Simulation summary

[hybrid DFT (HSE06)] bixbyite In2O3 in Ia-3, (N_O–Ge_In) defect complex, charge +1, spin 1/2, on the In site with 6 O at a mean 2.18 Å, about C1 symmetry, nucleus: In with 5 O at 2.10 to 2.26 Å and 1 N at 2.50 Å, 2.5 Å from the atom with the most spin (remark: this charge is never the stable one; the isotropic part lacks core polarization): A_iso(¹¹⁵In) = -196 MHz, axial hyperfine parameter b for indium-115 (with A∥ = a + 2b) = 12.8 MHz